First-principles data

hexagonal La2O3, cobalt replacing lanthanum (CoLa), charge +3, spin 5/2, about Cs symmetry, nucleus: La with 6 O at 2.33 to 2.63 Å, 3.56 Å from the atom with the most spin | PBEsol on HSE06 geometries (remark: hardly checked against measurements for such a metal; a lower, rearranged state exists; not a gapped ground state in this method; the isotropic part lacks core polarization) | ¹³⁹La Fermi contact hyperfine coupling: 2.34 MHz | anisotropic ¹³⁹La hyperfine coupling constant b (A∥ = a + 2b): 1.91 MHz